We ran r2SCAN+U on CrP3O9 (Cc) and found that its mean electron effective mass is 11.00 electron masses.
We ran r2SCAN+rVV10 on monoclinic TiV2Te6 (#12) and found that its volume is 26 Å³ per atom.